Computed values

Crystal, Space group, Theory, Structural energy difference relative to the I-42d form [meV/atom]
AgGaS2, R3m, SevenNet-0+D3(BJ) (machine-learned potential), 112.4